Calculated properties

With GGA-PBEsol, we obtain for neutral O at an interstitial site (O_i) in Ta8W in I4/mmm (cell size N_atoms = 27) an electronic density of states near the Fermi level (within about 0.4 eV) of 0.990 states/eV per atom.
With r²SCAN, we obtain for a neutral Zn-site vacancy (V_Zn) (site 3 of 3) in Sr4Zn3Ga in Pmm2 (cell size N_atoms = 32) an electronic density of states near the Fermi level (within about 0.4 eV) of 0.762 states/eV per atom.